Q: What does r2SCAN give for NdFe2Ge2 (I4/mmm)?
A: The formation energy is -0.46 eV per atom.